Calculated properties

* W2Mo2S3Se5 [Pm]: PBE (remark: doubtful: it includes the strain energy of another functional's geometry) formation energy -0.7 eV/atom
* MnFePtNi9 [Amm2]: WC (remark: doubtful: it includes the strain energy of another functional's geometry) formation energy -0.1 eV/atom
* V9TlGe2 [Pmmm]: PBE formation energy -0.1 eV/atom
* GeTe [P63mc]: rVV10 formation energy 0.0 eV/atom; vs lab value: GeTe (R3m): formation enthalpy = -32.64 kJ/mol, or -0.16912 eV/atom (298 K)